Simulation summary

DFT-r2SCAN gives ScNi4B2 in P42/mnm a mismatch between the filled Ni d states and palladium's of 0.23 eV.

DFT-r2SCAN predicts that TaNiAs2 in Pnma has a mismatch between the filled Ni d states and palladium's of 0.36 eV.

DFT-r2SCAN predicts that MgNi2Sb in Fm-3m has a mismatch between the filled Ni d states and palladium's of 0.82 eV.

DFT-r2SCAN gives LaNi2Si2N in I4/mmm a mismatch between the filled Ni d states and palladium's of 0.50 eV.

DFT-r2SCAN gives ZrNi4B2 in P42/mnm a mismatch between the filled Ni d states and palladium's of 0.21 eV.

DFT-r2SCAN gives Ni9Zn7B4 in Cm a mismatch between the filled Ni d states and palladium's of 0.23 eV.

DFT-r2SCAN predicts that HfNiSi2 in P4/nmm has a mismatch between the filled Ni d states and palladium's of 0.29 eV.